Calculations on ordered Ta0.5Nb0.5B2 (space group Pmmm, orthorhombic) (superlattice period 1 + 1) with PBEsol+DMFT yield a largest lasting moment of a d shell in the paramagnet of 0.069 μB, a largest instantaneous moment of a d shell of 1.677 μB and a mass enhancement of the quasiparticles of 1.037.
With PBEsol+DMFT, we obtain for CuPd2Fe (space group P4/mmm, tetragonal) a largest lasting moment of a d shell in the paramagnet of 2.880 μB and a largest instantaneous moment of a d shell of 3.005 μB.
Calculations on NiCrBaAs2 (space group I-4m2, tetragonal) (at a pressure of 4 GPa) with PBEsol+DMFT yield a largest lasting moment of a d shell in the paramagnet of 1.954 μB, a largest instantaneous moment of a d shell of 2.772 μB and a mass enhancement of the quasiparticles of 3.534.
Calculations on InNi2Mg (space group P4/mmm, tetragonal) with PBEsol+DMFT yield a largest lasting moment of a d shell in the paramagnet of 0.076 μB, a largest instantaneous moment of a d shell of 0.909 μB and a mass enhancement of the quasiparticles of 1.293.
Calculations on Pd7Fe (space group Fm-3m, cubic) with PBEsol+DMFT yield a largest lasting moment of a d shell in the paramagnet of 3.183 μB and a largest instantaneous moment of a d shell of 3.269 μB.
With PBEsol+DMFT, we obtain for NbO (space group Pm-3m, cubic) (at a pressure of 7.5 GPa) a largest lasting moment of a d shell in the paramagnet of 0.112 μB, a largest instantaneous moment of a d shell of 1.579 μB and a mass enhancement of the quasiparticles of 1.124.
With PBEsol+DMFT, we obtain for MnP-type PdSi (uniaxial [001] strain of -3.6%) a largest lasting moment of a d shell in the paramagnet of 0.017 μB, a largest instantaneous moment of a d shell of 0.780 μB and a mass enhancement of the quasiparticles of 1.012.
Calculations on TiMoReS6 (space group Cm) (at 3 GPa) with PBEsol+DMFT yield a largest lasting moment of a d shell in the paramagnet of 0.106 μB, a largest instantaneous moment of a d shell of 1.738 μB and a mass enhancement of the quasiparticles of 1.112.